## Ag6SiO4(SeO4) (space group I41/amd), Cl(O) center, Wyck. 16h, x/a = 0, y/b = 0.06, z/c = 0.82
HSE06 hybrid DFT results
transition level above valence band (+1/0): 0.65 eV
transition level below conduction band (+1/0): 0.16 eV

## ZnSe2O5 (zinc diselenite) (space group Pbcn), Cl(O) center, 4c position, (x, y, z) = (0, 0.43, 0.25)
HSE06 hybrid DFT results
remark: further charges may be stable
transition level above valence band (+1/-1): 2.55 eV
transition level below conduction band (+1/-1): 1.85 eV

## ZnInGaO4 (indium gallium zinc oxide) (space group R3m), Ti(Zn) center
HSE06 hybrid DFT results
remark: further charges may be stable
transition level above valence band (+2/+1): 2.92 eV
transition level below conduction band (+2/+1): 0.11 eV
transition level above valence band (+1/0): 3.00 eV
transition level below conduction band (+1/0): 0.03 eV

## M'-type yttrium tantalate, v(O) center, 4g site at (0.27, 0.44, 0.99)
DD-RSH-CAM results
transition level above valence band (+2/+1): 4.51 eV
transition level below conduction band (+2/+1): 2.42 eV
transition level above valence band (+1/0): 4.56 eV
transition level below conduction band (+1/0): 2.37 eV
transition level above valence band (0/-1): 5.83 eV
transition level below conduction band (0/-1): 1.10 eV